Simulation summary

According to PBEsol on HSE06 geometries, the nitrogen–scandium complex (NO–ScHf) in ordered Hf₀.₅Zr₀.₅O₂ in Pc, monoclinic (polar orthorhombic phase, Hf and Zr in alternate (001) planes, charge +3, spin 1/2, on the O site with 2 Hf and 1 Zr at a mean 2.11 Å, about C1 symmetry, nucleus: Zr with 7 O at 2.09 to 2.31 Å, 3.06 Å from the atom with the most spin) has a quadrupole coupling eQVzz/h of ⁹¹Zr of -42.1 MHz and a net spin on the atom (in its Voronoi cell) of 0.013 electrons. According to transition-state theory on r2SCAN+rVV10, the reaction ZnEt* → Zn* + Et* (further dissociation; following ZnEt2 → ZnEt* + Et*; the grafted Zn is bonded to one N of the surface) on clean (100) surface of TiN (in-plane supercell area 1.16 nm²) (remark: not checked against measurements) has a log10 of the rate constant of crossing the barrier in s⁻¹ (from the start of the path, 100 °C) of 11.3, a log10 of the rate constant of crossing the barrier in s⁻¹ (from the start of the path, 200 °C) of 11.5, a log10 of the rate constant of crossing the barrier in s⁻¹ (from the start of the path, 300 °C) of 11.7 and a log10 of the rate constant of crossing the barrier in s⁻¹ (from the start of the path, 400 °C) of 11.8. According to PBEsol on r2SCAN+rVV10 geometries, a free-standing HfO₂ slab (parent phase: tetragonal P42/nmc, orientation: (100), cation layers: 8) (planes indexed using lattice constants 3.6, 3.6, 5.2 Å, surface oxygen replaced by NH, 1 on each face of the 37 Å² cell) (remark: not checked against measurements; it may have no barrier to the lower form; rough, as the bare film leaves this phase; only metastable) has an energy change from the bare film (per O replaced by NH, taking up NH3 and giving off H2O, negative if favorable) of 1.581 eV. At the HISS level, an iridium atom occupying a gallium lattice site (IrGa) in β-Ga₂O₃ in C2/m, monoclinic (6-coordinate Ga site, mean Ga–O bond length 2.00 Å, spin-only moments 2 μB (charge +2) and 1 μB (charge +1)) (remark: such values missed their lab check) shows an emission width at 0 K (electron capture at charge +2) of 0.53 eV. At the r2SCAN level, an O atom (bonded to 2 In and 1 Ga at 1.82 to 2.22 Å) in amorphous In-Ga-Zn oxide (In:Ga:Zn = 3:2:1) (defect-free, quenched sample 6) (remark: such values missed their lab check; a learned potential made the glass) shows a quadrupole coupling C_Q of ¹⁷O of 5.60 MHz and a field-gradient asymmetry η of 0.31. At the r2SCAN+rVV10 level, the reaction O-GaMe2* + glycol → O-GaMe(OCH2CH2OH)* + CH4 (co-reactant's ligand exchange; following O-H* + GaMe3 → O-GaMe2* + CH4; the grafted Ga is bonded to one O and one OH of the surface) on α-cristobalite SiO₂(101) at a hydroxyl coverage of 4.9 nm⁻² (one OH per silanol Si) (A_cell = 1.63 nm²) shows a lower bound on the transition state's imaginary frequency of 1237 cm-1. According to LAK with a full core hole on r2SCAN geometries, an O atom (neighbours Zn at 1.93 Å (which has 4 O), Zn at 1.97 Å (4 O), Zn at 2.01 Å (5 O), Zn at 2.01 Å (4 O)) in non-crystalline In–Ga–Zn oxide with [In]:[Ga]:[Zn] = 1:1:4 (quenched structure 5, no defects, broadening of 1 eV, energy axis shifted so the ZnO peak matches experiment) (remark: such values missed their lab check; a learned potential made the glass) has an onset of the O K-edge absorption (where the cross-section reaches 0.25 Mb) of 531.64 eV, a centroid of the O K-edge absorption (over 528 to 548 eV) of 538.88 eV, a peak energy of the O K-edge absorption (1st of 3 peaks) of 533.2 eV, a peak energy of the O K-edge absorption (2nd of 3 peaks) of 536.7 eV and a peak energy of the O K-edge absorption (3rd of 3 peaks) of 541.7 eV. According to PBEsol, the band of the Mo-O stretch of O bonded to Mo and Zr (one mode per cell) at the reacting site after the step O-H* + MoO2Cl2 → O-MoO2Cl* + HCl on hydroxylated monoclinic ZrO2(001), with 7.5 bridging OH per nm² (1.1 nm² cell) (remark: not checked against measurements; the product may have lower forms) has an infrared intensity (per cell, field normal to the surface) of 15 km/mol.